Task: estimate the r²SCAN result for cubic SrPtBi [F-43m, no. 216].
Answer: heat of formation -0.72 eV atom⁻¹

Task: estimate the r²SCAN result for Mg6Pd3Sn [P4/mmm].
Answer: heat of formation -0.47 eV atom⁻¹

Task: estimate the r²SCAN result for SrIr2CdBi2 [P-4m2].
Answer: heat of formation -0.06 eV atom⁻¹

Task: estimate the r²SCAN result for cubic Ru2AlSi [Fm-3m, no. 225].
Answer: heat of formation -0.76 eV atom⁻¹

Q: What does HSE06 give for orthorhombic AgGa3As2S2 [Pmc21, no. 26]?
A: The heat of formation is -0.53 eV atom⁻¹.

Task: estimate the r2SCAN+rVV10 result for rhombohedral NaScS2 [R-3m, no. 166].
Answer: heat of formation -2.03 eV atom⁻¹

Q: What does r²SCAN give for orthorhombic MnPd5 [Cmmm, no. 65]?
A: The heat of formation is -0.26 eV atom⁻¹.

Q: What does r²SCAN give for Sc3SnB [Pm-3m]?
A: The heat of formation is -0.69 eV atom⁻¹.

Q: What does r²SCAN give for rhombohedral Ta4C3 [R3m, no. 160]?
A: The heat of formation is -0.66 eV atom⁻¹.

Q: What does r²SCAN give for rhombohedral CoRh3O6 [R3, no. 146]?
A: The heat of formation is -0.99 eV atom⁻¹.

Q: What does r2SCAN+rVV10 give for beta-gallium monosulfide [P63/mmc, no. 194]?
A: The heat of formation is -0.77 eV atom⁻¹.
In experiments on it, the formation enthalpy is -209.3 kJ/mol (298 K).

Task: estimate the r²SCAN result for Ac2Pt2O7 [Fd-3m].
Answer: heat of formation -2.04 eV atom⁻¹

Q: What does B3LYP give for Li2Ti3Pd2AuInAl2 [Imm2]?
A: The heat of formation is -0.62 eV atom⁻¹.

Q: What does r²SCAN give for rhombohedral TlSnF6 [R-3, no. 148]?
A: The heat of formation is -2.38 eV atom⁻¹.

Task: estimate the r²SCAN result for tetragonal ZnIn2SiAs4 [I-42m, no. 121].
Answer: heat of formation -0.31 eV atom⁻¹

Q: What does r²SCAN give for orthorhombic MgCu2Ge [Pnma, no. 62]?
A: The heat of formation is -0.09 eV atom⁻¹.

Task: estimate the r2SCANh result for rhombohedral Li8TcO6 [R-3, no. 148].
Answer: heat of formation -2.02 eV atom⁻¹

Task: estimate the r²SCAN result for orthorhombic MgBeSi2N4 [Pmn21, no. 31].
Answer: heat of formation -1.32 eV atom⁻¹

Task: estimate the r2SCAN+rVV10 result for orthorhombic calcium subnitride (Ca2N) [Pbcn, no. 60].
Answer: heat of formation -0.75 eV atom⁻¹

Task: estimate the r2SCANh result for CuV2O6 [P-1].
Answer: heat of formation -2.15 eV atom⁻¹

Q: What does r²SCAN give for BaSr2BiF4 [P4mm]?
A: The heat of formation is -3.44 eV atom⁻¹.

Q: What does r²SCAN give for monoclinic LuBi3O6 [Pc, no. 7]?
A: The heat of formation is -1.88 eV atom⁻¹.

Task: estimate the PBEsol result for NaCl-type germanium monoarsenide.
Answer: heat of formation 0.05 eV atom⁻¹

Q: What does r2SCAN0 give for tetragonal lanthanum(III) tungstate (La2W3O12) [P-421m, no. 113]?
A: The heat of formation is -2.81 eV atom⁻¹.
In the lab, La2W3O12 (C2/c) shows a formation enthalpy of -4540 kJ/mol.